Simulation summary

Calculations on B1 Ba1 Ca1 F1 O3 (Cm, #8) with r2SCAN (remark: signs depend on the cell's orientation) yield a SHG tensor component d32 of -0.95 pm/V, a SHG tensor component d31 of 0.94 pm/V, a SHG tensor component d11 of 0.22 pm/V, a SHG tensor component d13 of -0.14 pm/V, a SHG tensor component d12 of -0.14 pm/V and a SHG tensor component d33 of 0.04 pm/V.
Calculations on Si(SeO3)2 (P21/c) (at 300 K) with r2SCAN yield an ω at 50% κph accumulation of 65 1/cm and an ω at 90% κph accumulation of 169 1/cm.
With r2SCAN, we obtain for ordered Ga₀.₁₂₅Al₀.₈₇₅N (Cm, #8) an rms displacement u_rms of N along [100] at T = 298 K of 0.059 Å, an rms displacement u_rms of N along [010] at T = 298 K of 0.058 Å and an rms displacement of N along c at 298 K of 0.059 Å.
With r2SCAN+U, we obtain for Ba1 Co1 O7 P2 (P1̄, #2) a maximum phonon frequency of 1254 1/cm, a highest LO phonon frequency at Γ of 1254 1/cm, a mean phonon frequency of 467 1/cm, a first-moment Debye temperature of 897 K, a largest gap in the vibrational density of states (VDOS) of 135 1/cm and a vibrational energy at 0 K of 86.9 meV atom⁻¹.